Computed values

formula	system	method	remark	result
SiMeCl3 adsorbed on bare α-Al2O3(0001)	adsorbed without dissociation, 0.73/nm²	r2SCAN+rVV10	not checked against measurements; at best metastable, as a reacted form is lower in r2SCAN+rVV10	adsorption energy (negative if bound) -0.92 eV
dicobalt hexacarbonyl tert-butylacetylene adsorbed on β-Si3N4(0001) with 6.0 F and 6.0 NH per nm²	adsorbed without dissociation, 0.67/nm²	r2SCAN+rVV10	not checked against measurements	adsorption energy (negative if bound) -0.91 eV
cymene adsorbed on Ru(10-15)	cymene: p-cymene	r2SCAN+rVV10//rev-vdW-DF2	the same calculation in rev-vdW-DF2 missed its lab check	adsorption energy (negative if bound) -3.42 eV; formation energy (against CH4(g) and H2(g)) 6.43 eV
EtCOOH adsorbed on amorphous SiO2 with 4.1 F per nm²	adsorbed without dissociation, 0.69/nm²	HSE06-D3//r2SCAN+rVV10	not checked against measurements; one small patch, and a learned potential made the glass; the surface is metastable, as it has a lower form	adsorption energy (negative if bound) -0.66 eV